According to DFT (r2SCAN), ScMgPdAu [F-43m] has a states at the Fermi level of 0.51 per eV per atom.

At the DFT (r2SCAN) level, Sr2GdCu2RuO8 [P4/mmm] shows a net moment of 0.00 μB per atom.